crystal, symmetry, theory, average DOS within approximately ±0.2 eV of the Fermi level [states/eV per atom]
trigonal GaAlNAs, #156, DFT-HSE06, 0.081